Calculated properties

Task: estimate the OFR2 result for Li3AgO4 [Pmmm].
Answer: density of states within about 0.4 eV of the Fermi level 0.205 states/eV per atom